## Sc3PtIn2 [P4/mmm]
r2SCAN results
ΔH_f: -0.81 eV per atom

## BaHBr2 [P2/m, no. 10]
N12 results
ΔH_f: -1.62 eV per atom